Calculated properties

Crystal & Symmetry & System & Method & Result \\
\hline
ordered ScTe0.5Se0.5 & P-6m2 & +4.5% [0001] uniaxial strain, lateral dimensions fixed & DFT (PBEsol) & density of states N(E) averaged over approximately EF ± 0.2 eV 0.858 states/eV per atom; average Fermi velocity 2.833 10⁵ m/s; Drude ħω_p (rms average over x, y and z) 3.033 eV; intraband plasma frequency ωp (E ∥ ab) 2.939 eV; c-axis Drude plasma frequency 3.212 eV; ρ0λ averaged over transport directions 18.21 10⁻¹⁶ Ω m² \\
ordered Zr0.25Ti0.75Au & P4mm & - & DFT (PBEsol) & density of states N(E) averaged over approximately EF ± 0.2 eV 0.541 states/eV per atom; G_VRH 68.93 GPa; E_VRH 180.2 GPa; elastic modulus C11 277.1 GPa; elastic modulus C12 60.83 GPa; elastic modulus C13 125.8 GPa \\
VIr2Zn & P4/mmm & - & AM05 & density of states N(E) averaged over approximately EF ± 0.2 eV 0.749 states/eV per atom; average Fermi velocity 5.054 10⁵ m/s \\
Ge2Sn & I4_1/amd & - & HLE17 & density of states N(E) averaged over approximately EF ± 0.2 eV 0.048 states/eV per atom \\